1. perovskite SrTiO3 with 1 Al and 1 Ta both substituting for Ti per 4 formula units, lowest arrangement found, stress-free, space group P4/m, pseudocubic axes a ≤ b ≤ c, single domain at 0 K and fixed strain: DFT-PBEsol (remark: the same calculation in r2SCAN+rVV10 missed its lab check; functionals disagree over twofold along one direction; omits the quantum motion that keeps real SrTiO3 non-polar) mean static permittivity 135, static permittivity along a 71.4, static permittivity along b 71.4, static permittivity along c 261
2. polar orthorhombic Hf0.5Zr0.5O2 (space group 29) with a cation-site Ce fraction of 6.25%, film orientation (111), -1% biaxial strain, Hf15Zr15Ce2O64 simulation cell, one quasi-random structure: DFT-PBEsol (remark: not checked against measurements) mean static permittivity (at fixed strain) 24.9, static permittivity normal to the film (at fixed strain) 25.7, mean optical permittivity 5.50, static permittivity along the long axis a (at fixed strain) 21.7, static permittivity along b (at fixed strain) 27.0, static permittivity along the polar axis c (at fixed strain) 25.9
3. ZrO2 (polar orthorhombic, No. 29) doped with Al and Ta on 6.25% and 6.25% of the cation sites respectively, unstressed, disorder represented by a single Zr28Al2Ta2O64 quasirandom cell: r2SCAN+rVV10 mean static permittivity (at fixed strain) 26.0, static permittivity along the long axis a (at fixed strain) 20.7, static permittivity along b (at fixed strain) 27.8, static permittivity along the polar axis c (at fixed strain) 29.4
4. P21/c monoclinic phase of HfO2 with Sr dopants at 3.12% of cation sites and charge-neutralizing O vacancies at 1.56% of sites, epitaxially strained to the (001) plane of the polar phase at 0% biaxial strain, in its own lowest-energy orientation, single Hf31SrO63 SQS: r2SCAN+rVV10 (remark: not checked against measurements) mean static permittivity (at fixed strain) 17.4, static permittivity normal to the film (at fixed strain, with its long axis along the film's normal and its twofold axis in the film's plane) 14.9, mean optical permittivity 4.56, lowest principal static permittivity (at fixed strain) 14.5, middle principal static permittivity (at fixed strain) 18.7, highest principal static permittivity (at fixed strain) 19.1
5. zinc-doped ZrO2 in the polar Pca2_1 phase, Zn on 3.12% of cation sites with compensating V_O on 1.56% of O sites, film orientation (111), 0% biaxial strain, Zr31ZnO63 simulation cell, one quasi-random structure: DFT-PBEsol (remark: not checked against measurements) mean static permittivity (at fixed strain) 26.5, static permittivity normal to the film (at fixed strain) 26.7, mean optical permittivity 5.46, static permittivity along the long axis a (at fixed strain) 22.4, static permittivity along b (at fixed strain) 28.5, static permittivity along the polar axis c (at fixed strain) 28.5
6. P21/c monoclinic phase of Hf0.5Zr0.5O2 with Ba dopants at 3.12% of cation sites and charge-neutralizing O vacancies at 1.56% of sites, epitaxially strained to the (001) plane of the polar phase at +1% biaxial strain, in its own lowest-energy orientation, single Zr16Hf15BaO63 SQS: DFT-PBEsol (remark: not checked against measurements) mean static permittivity (at fixed strain) 20.6, static permittivity normal to the film (at fixed strain, with its long axis along the film's normal and its twofold axis in the film's plane) 17.2, mean optical permittivity 5.14, lowest principal static permittivity (at fixed strain) 16.9, middle principal static permittivity (at fixed strain) 22.4, highest principal static permittivity (at fixed strain) 22.7
7. HfO2:Ce (12.5 cat%) in the monoclinic P21/c phase, epitaxially strained to the (001) plane of the polar phase at 0% biaxial strain, in its own lowest-energy orientation, single Hf28Ce4O64 SQS: DFT (LDA) (remark: not checked against measurements) mean static permittivity (at fixed strain) 19.1, static permittivity normal to the film (at fixed strain, with its long axis along the film's normal and its twofold axis in the film's plane) 16.4, mean optical permittivity 5.32, lowest principal static permittivity (at fixed strain) 16.1, middle principal static permittivity (at fixed strain) 20.0, highest principal static permittivity (at fixed strain) 21.3
8. P42/nmc Zr:HfO2 (50% Zr on the cation sublattice, dopants filling adjacent (100) cation planes in sequence, indexed in the polar-phase cell), variable-cell relaxation to zero stress, Hf16Zr16O64 supercell: r2SCAN+rVV10 (remark: this method missed its lab check; functionals disagree widely) mean static permittivity (at fixed strain) 67.6, lowest principal static permittivity (at fixed strain) 17.5, middle principal static permittivity (at fixed strain) 86.8, highest principal static permittivity (at fixed strain) 98.5
9. polar orthorhombic (Pca21) ZrO2 with Mn on 9.38% of the cation sites and compensating vacancies on 4.69% of the O sites, stress-free, one quasi-random Zr29Mn3O61 cell: DFT-HSE06 (remark: a more distorted form of the stress-free polar phase is lower) mean static permittivity (at fixed strain) 25.9, static permittivity along the long axis a (at fixed strain) 21.3, static permittivity along b (at fixed strain) 25.5, static permittivity along the polar axis c (at fixed strain) 30.8
10. monoclinic (P21/c) Hf0.5Zr0.5O2 with La on 3.12% of the cation sites and F on 1.56% of the anion sites, stress-free, one quasi-random Zr16Hf15LaO63F cell: DFT-PBEsol mean static permittivity (at fixed strain) 19.7, lowest principal static permittivity (at fixed strain) 16.2, middle principal static permittivity (at fixed strain) 20.6, highest principal static permittivity (at fixed strain) 22.4
11. rutile TiO2 with 1 Al for Ti and 1 Ta for Ti in 8 formula units, lowest arrangement found, (001) film at +2% biaxial strain, space group Cm, the ideal rutile cell's axes a ≤ b, single domain at 0 K and fixed strain: r2SCAN+rVV10 with PBEsol's Born charges and ε∞ (remark: this method missed its lab check; the cell is polar, so this may be a frozen ferroelectric's response; undoped rutile TiO2 comes out much too soft) mean static permittivity 124, static permittivity normal to the film 93.6, static permittivity along a 139, static permittivity along b 139, static permittivity along c 93.6
12. anatase TiO2 with 1 C for Ti in 8 formula units, stress-free, space group P1, the ideal anatase cell's axes a ≤ b, single domain at 0 K and fixed strain: DFT (LDA) (remark: the same calculation in r2SCAN+rVV10 missed its lab check; the cell is polar, so this may be a frozen ferroelectric's response) mean static permittivity 31.3, static permittivity along a 34.5, static permittivity along b 37.9, static permittivity along c 21.4
13. ZrO2:Sn (polar orthorhombic, Pca2_1) with Sn on 3.12% of cation sites and 1.56% of O sites vacant, the vacancies uncompensated, unstressed, disorder represented by a single Zr31SnO63 quasirandom cell: DFT-r2SCAN (remark: not checked against measurements) mean static permittivity (at fixed strain) 26.4, mean optical permittivity 5.12, static permittivity along the long axis a (at fixed strain) 22.3, static permittivity along b (at fixed strain) 28.0, static permittivity along the polar axis c (at fixed strain) 28.8
14. strontium-doped tetragonal ZrO2 (space group P42/nmc) with Sr on 3.12% of its cation sites and compensating vacancies on 1.56% of its O sites, epitaxially strained to the (001) plane of the polar phase at +1% biaxial strain, in its own lowest-energy orientation, single Zr31SrO63 SQS: DFT (LDA) (remark: the same calculation in r2SCAN+rVV10 missed its lab check; the tetragonal cell is distorted, and is tetragonal only on average; linear only in small fields; functionals disagree widely) mean static permittivity (at fixed strain) 38.4, static permittivity normal to the film (at fixed strain, with its fourfold axis in the film's plane) 42.6, lowest principal static permittivity (at fixed strain) 21.9, middle principal static permittivity (at fixed strain) 36.4, highest principal static permittivity (at fixed strain) 56.9
15. gallium-doped tetragonal Hf0.5Zr0.5O2 (space group P42/nmc) with Ga on 12.5% of its cation sites and compensating vacancies on 3.12% of its O sites, unstressed, disorder represented by a single Hf14Zr14Ga4O62 quasirandom cell: r2SCAN+rVV10 (remark: this method missed its lab check; the tetragonal cell is distorted, and is tetragonal only on average) mean static permittivity (at fixed strain) 29.8, lowest principal static permittivity (at fixed strain) 23.7, middle principal static permittivity (at fixed strain) 28.5, highest principal static permittivity (at fixed strain) 37.2
16. strontium-doped tetragonal Hf0.5Zr0.5O2 (space group P42/nmc) with Sr on 9.38% of its cation sites and compensating vacancies on 4.69% of its O sites, unstressed, disorder represented by a single Zr15Hf14Sr3O61 quasirandom cell: DFT-r2SCAN (remark: the same calculation in r2SCAN+rVV10 missed its lab check; the tetragonal cell is distorted, and is tetragonal only on average; the cell is held, and may deform if free; nearer to cubic than to tetragonal) mean static permittivity (at fixed strain) 31.3, lowest principal static permittivity (at fixed strain) 24.7, middle principal static permittivity (at fixed strain) 31.5, highest principal static permittivity (at fixed strain) 37.6